DFT results

With DFT-PBE, we obtain for Mo2GaC MAX phase (P63/mmc) (compare: mixture) a band gap in PBE of 0.00 eV. Experimentally, Mo2GaC (P63/mmc) has a band gap of 0 eV (MAX phase, a metal, no gap). Calculations on UNS (P4/nmm) (compare: unasked) with DFT-PBE yield a band gap in PBE of 0.00 eV. Calculations on CsLi2Ba2MgF9 (P63/mmc) (compare: mixture) with DFT-PBE yield a band gap in PBE of 6.89 eV. Calculations on NaAgTiF6 (P-31c) (compare: mixture) with DFT-PBE yield a band gap in PBE of 2.69 eV. With DFT-PBE, we obtain for ordered Ba0.5Ca0.5Cl2 (C2/c) (compare: mixture) a band gap in PBE of 5.40 eV. Calculations on Rb2CoS3 (C2/m) (compare: mixture) with DFT-PBE yield a band gap in PBE of 0.17 eV. With DFT-PBE, we obtain for Li2AgBi (F-43m) (compare: mixture) a band gap in PBE of 0.00 eV.